{"compound": "MgZn3Se4", "space_group": "P-43m, no. 215", "system": "N in an interstitial position (N_i), an ordered alloy", "method": "HSE06 hybrid DFT", "remark": "a lower state may be missing; the host's gap may be too narrow; this method missed its lab check", "(+/0) charge transition level above the VBM [eV]": 0.73, "(+/0) charge transition level below the CBM [eV]": 1.90, "(0/-) charge transition level above the VBM [eV]": 1.78, "(0/-) charge transition level below the CBM [eV]": 0.86}
{"compound": "the reaction CH3CH2I* → CH2CH2I* + H* on Ru(0001) precovered with 1.3 dmpd per nm²", "system": "1.59 nm² cell, dmpd: 2,4-dimethylpentadienyl", "method": "rev-vdW-DF2", "remark": "this method missed its lab check on clean surfaces' barriers; any barrier to entering the layer is left out; the saddle is mainly another motion than the bond's breaking; a reactant or product has no intact minimum; further bonds break past the saddle", "E_a,app (from the gas-phase reactant) [eV]": -1.12}